Simulation summary

| formula | case | theory | remark | ¹⁷O NMR quadrupolar coupling parameter C_Q [MHz] | quadrupole asymmetry parameter η |
|---|---|---|---|---|---|
| amorphous In-Ga oxide (In:Ga = 1:5) | O atom (bonded to 2 In and 2 Ga; 3.95 Å from the defect) at interstitial H (charge +1; as a hydroxyl; nearest metals Ga at 2.4 Å, In at 2.6 Å, Ga at 2.7 Å, Ga at 2.9 Å and Ga at 3.0 Å) | r²SCAN | such values missed their lab check; a learned potential made the glass | 1.77 | 0.83 |